DFT results

crystal	space group	case	functional	remark	result
4H-SiC	-	Mg<sub>Si</sub> defect, 4H polytype, quasicubic silicon site, -2 charge state, defect density 1 × 10²⁰ cm⁻³, without phonon-electron scattering	HSE06 (partly with r2SCAN force constants) + T-matrix and Boltzmann transport	the same calculation in r2SCAN missed its lab check on dopants that give free carriers	average defect scattering rate of 2 THz phonons from mass contrast alone 0.0013 ns⁻¹; average defect scattering rate of 3 THz phonons from mass contrast alone 0.0067 ns⁻¹; average defect scattering rate of 4 THz phonons from mass contrast alone 0.022 ns⁻¹; average defect scattering rate of 6 THz phonons from mass contrast alone 0.13 ns⁻¹; average defect scattering rate of 8 THz phonons from mass contrast alone 0.75 ns⁻¹; average defect scattering rate of 12 THz phonons from mass contrast alone 4.1 ns⁻¹
B1 MgO	-	Ce<sub>Mg</sub> defect, [defect] = 1×10²⁰ cm⁻³, q = +2, ignoring scattering from mobile carriers	r2SCAN + T-matrix and Boltzmann transport	this method missed its lab check on dopants that give free carriers	average defect scattering rate of 2 THz phonons from mass contrast alone 3.7 ns⁻¹; average defect scattering rate of 3 THz phonons from mass contrast alone 68 ns⁻¹; average defect scattering rate of 4 THz phonons from mass contrast alone 450 ns⁻¹; average defect scattering rate of 6 THz phonons from mass contrast alone 59 ns⁻¹; average defect scattering rate of 8 THz phonons from mass contrast alone 28 ns⁻¹; average defect scattering rate of 12 THz phonons from mass contrast alone 21 ns⁻¹
wurtzite ZnO	No. 186	In<sub>Zn</sub> defect, [defect] = 1×10²⁰ cm⁻³, q = +1, ignoring scattering from mobile carriers	r2SCAN + T-matrix and Boltzmann transport	this method missed its lab check on dopants that give free carriers; the longest shear waves are probably too slow	average defect scattering rate of 0.5 THz phonons from mass contrast alone 0.0073 ns⁻¹; average defect scattering rate of 1 THz phonons from mass contrast alone 0.12 ns⁻¹
ZnInGaO<sub>4</sub>	No. 160	Ti<sub>Zn</sub> defect, modeled as ordered, q = +2 defects at 1E20/cm³, no phonon scattering by electrons or holes	r2SCAN + T-matrix and Boltzmann transport	this method missed its lab check on dopants that give free carriers; the real, disordered material conducts heat much less well	average defect scattering rate of 0.5 THz phonons from mass contrast alone 0.00037 ns⁻¹; average defect scattering rate of 1 THz phonons from mass contrast alone 0.0062 ns⁻¹; average defect scattering rate of 1.5 THz phonons from mass contrast alone 0.034 ns⁻¹; average defect scattering rate of 2 THz phonons from mass contrast alone 0.14 ns⁻¹; average defect scattering rate of 3 THz phonons from mass contrast alone 1.9 ns⁻¹; average defect scattering rate of 4 THz phonons from mass contrast alone 6.0 ns⁻¹
ZB InP	-	Sb<sub>In</sub> defect, [defect] = 1×10²⁰ cm⁻³, q = +2, ignoring scattering from mobile carriers	HSE06 (partly with r2SCAN force constants) + T-matrix and Boltzmann transport	the same calculation in r2SCAN missed its lab check on dopants that give free carriers	average defect scattering rate of 0.5 THz phonons from mass contrast alone 0.00017 ns⁻¹; average defect scattering rate of 1 THz phonons from mass contrast alone 0.0039 ns⁻¹; average defect scattering rate of 1.5 THz phonons from mass contrast alone 0.044 ns⁻¹; average defect scattering rate of 2 THz phonons from mass contrast alone 0.38 ns⁻¹; average defect scattering rate of 3 THz phonons from mass contrast alone 0.42 ns⁻¹
c-Si	-	Ca<sub>Si</sub> defect, defect charge +1, spin moment 1 μ<sub>B</sub>, off-site Ca configuration, n<sub>def</sub> = 1×10²⁰ cm⁻³, scattering by free carriers excluded	r2SCAN + T-matrix and Boltzmann transport	this method missed its lab check on dopants that give free carriers; leaves out scattering by the defect's spin or reorientation; rough, as its spin state depends on the k-points; rough, as an atom is too loosely held to be harmonic; its structure depends on the supercell's size	average defect scattering rate of 1 THz phonons from mass contrast alone 0.0049 ns⁻¹; average defect scattering rate of 1.5 THz phonons from mass contrast alone 0.027 ns⁻¹; average defect scattering rate of 2 THz phonons from mass contrast alone 0.10 ns⁻¹; average defect scattering rate of 3 THz phonons from mass contrast alone 0.97 ns⁻¹; average defect scattering rate of 4 THz phonons from mass contrast alone 6.9 ns⁻¹; average defect scattering rate of 6 THz phonons from mass contrast alone 7.2 ns⁻¹
tetragonal rutile SnO<sub>2</sub>	-	B<sub>Sn</sub> defect, q = -1, B relaxed into a vacancy–B_i-like complex, phonon–electron scattering omitted, n<sub>def</sub> = 1 × 10^20 cm^-3	HSE06 (partly with r2SCAN force constants) + T-matrix and Boltzmann transport	the same calculation in r2SCAN missed its lab check on dopants that give free carriers	average defect scattering rate of 1.5 THz phonons from mass contrast alone 0.56 ns⁻¹; average defect scattering rate of 2 THz phonons from mass contrast alone 1.8 ns⁻¹; average defect scattering rate of 3 THz phonons from mass contrast alone 9.1 ns⁻¹; average defect scattering rate of 4 THz phonons from mass contrast alone 29 ns⁻¹; average defect scattering rate of 6 THz phonons from mass contrast alone 63 ns⁻¹; average defect scattering rate of 8 THz phonons from mass contrast alone 33 ns⁻¹
cubic GaP	-	Hf<sub>Ga</sub> defect, [defect] = 1×10²⁰ cm⁻³, q = +1, ignoring scattering from mobile carriers	r2SCAN + T-matrix and Boltzmann transport	this method missed its lab check on dopants that give free carriers	average defect scattering rate of 0.5 THz phonons from mass contrast alone 0.024 ns⁻¹; average defect scattering rate of 1 THz phonons from mass contrast alone 0.53 ns⁻¹; average defect scattering rate of 1.5 THz phonons from mass contrast alone 5.6 ns⁻¹; average defect scattering rate of 2 THz phonons from mass contrast alone 78 ns⁻¹; average defect scattering rate of 3 THz phonons from mass contrast alone 41 ns⁻¹